DFT results

Formula & Symmetry & System & Method & Remark & Total net spin on molybdenum atoms [electrons] & Total net spin on oxygen atoms [electrons] & Total net spin on titanium atoms [electrons] \\
\hline
rutile TiO$_{2}$ & #136 & Ti-site Mo (MoTi), charge +1, spin 1/2, about Cs symmetry & r²SCAN on HSE06 geometries & its structure isn't quite that of the measured centre & 0.73 & 0.12 & 0.14 \\